crystal & space group & method & ρλ figure of merit for basal-plane transport [10⁻¹⁶ Ω m²] & out-of-plane (c-axis) ρλ product [10⁻¹⁶ Ω m²] \\
\hline
TiHfSi$_2$ & P4/mmm & DFT-PBEsol & 37.10 & 34.42 \\
Ca$_2$N (calcium subnitride) & R$\bar{3}$m & DFT-r2SCAN & 21.93 & 293.8 \\
NiAl & P-6m2 & DFT-r2SCAN & 14.31 & 6.429 \\
tetragonal diplatinum silicide & - & DFT-r2SCAN & 17.29 & 6.380 \\